Computed values

amorphous In-Zn oxide (In:Zn = 1:2), O atom (bonded to 1 In and 3 Zn; 3.02 Å from the defect) at an O vacancy holding two H (charge +2; as one H on metal and a hydroxyl; the missing O was bonded to 2 In and 2 Zn; nearest metals Zn at 1.9 Å, In at 2.4 Å, Zn at 2.7 Å, In at 2.7 Å and Zn at 3.1 Å) by LAK on r2SCAN geometries (remark: such values missed their lab check; a learned potential made the glass) → quadrupole coupling C_Q of ¹⁷O 2.17 MHz
Ga-Zn-O in the amorphous phase (Ga:Zn at. ratio 1:2), O atom (bonded to 1 Ga and 3 Zn; 3.20 Å from the defect) at an O vacancy (charge 0; the missing O was bonded to 1 Ga and 3 Zn; nearest metals Ga at 1.4 Å, Zn at 1.6 Å, Zn at 2.2 Å, Zn at 2.3 Å and Zn at 3.2 Å) by LAK on r2SCAN geometries (remark: such values missed their lab check; a learned potential made the glass; the sign means little, as η is near 1) → quadrupole coupling C_Q of ¹⁷O -2.18 MHz